Compound & Symmetry & Case & Functional & Remark & VBM depth below vacuum [eV] \\
\hline
Ti$_{5}$Se$_{4}$(0 0 1) surface & I4/m & 3.4 Å thick & r2SCAN & - & 3.76 \\
Pd2TeSe6 & P-31m & (11-20) surface, 6.7 Å film & PBEsol & - & 5.02 \\
BeSrSbH(11$\bar{2}$0) surface & P3m1 & 16.8 Å thick & r2SCAN+D3(BJ)-ATM & - & 4.36 \\
Na$_{3}$Fr$_{2}$Br$_{5}$(0 1 0) surface & C2/m & 4.7 Å thick & HSE12 & - & 6.48 \\
IrCs$_{2}$ClBr$_{5}$(1 0 0) surface & I4mm & 7.4 Å thick & r2SCAN & - & 6.12 \\
Ga$_{2}$Sr$_{3}$O$_{6}$(1 0 1) surface & I4/mmm & 3.8 Å thick & MS1 & - & 5.28 \\
CoCl3 & - & neutral Cl vacancy in a sheet, 32-atom cell & mBEEF & doubtful & 6.92 \\
AlNbO4 & C2/c & (010) surface, 15.1 Å film & r2SCAN & - & 7.25 \\
Cd4HgS4Se & Imm2 & (010) surface, 8.3 Å film & TASK & - & 5.81 \\
AsSBr & P2$_{1}$/m & atomically thin sheet, number of layers: 3 & rVV10 & - & 6.39 \\
SrLi$_{2}$AsH(1 0 0) surface & Cmcm & 8.4 Å thick & HSE06 & - & 4.08 \\
SrAgBiSe3 & P21/m & (010) surface, 10.4 Å film & HISS+SOC & - & 6.02 \\
InBiS$_{3}$(0 0 1) surface & Pnma & 6.5 Å thick & SG4 & - & 5.80 \\
MgCa$_{2}$S$_{3}$(0 0 1) surface & Immm & 11.6 Å thick & HSE06 & - & 4.85 \\
BaS$_{3}$(1 0 0) surface & Aea2 & 3.4 Å thick & r2SCAN & - & 4.29 \\
ZrSHBr & R3m & sheet, 2 layers & HSE06+D3(BJ) & doubtful & 7.31 \\
RhTlFr$_{2}$F$_{6}$(1 1 0) surface & Fm$\bar{3}$m & 9.8 Å thick & HSE06 & - & 6.08 \\
RhKTe$_{2}$(10$\bar{1}$0) surface & P$\bar{3}$m1 & 17.7 Å thick & PBEsol & - & 3.91 \\
Cs2MnF2Cl4 & I4/mmm & (100) surface, 13.8 Å film & PBEsol & - & 6.57 \\
Ga$_{3}$NP$_{2}$(1 0 0) surface & I$\bar{4}$m2 & 3.6 Å thick & PBEsol & - & 5.06 \\
CaAs(10$\bar{1}$0) surface & P$\bar{6}$2m & 4.5 Å thick & LDA & - & 2.61 \\
BaCaO2 & Pnma & (010) surface, 5.5 Å film & HSE06 & - & 3.33 \\
GaIn$_{2}$PSb$_{2}$(1 0 0) surface & I$\bar{4}$m2 & 8.7 Å thick & HISS & - & 5.14 \\
Pt$_{4}$HfS$_{2}$Se$_{8}$ & Cm & atomically thin sheet, 1-layer slab & LDA & - & 5.55 \\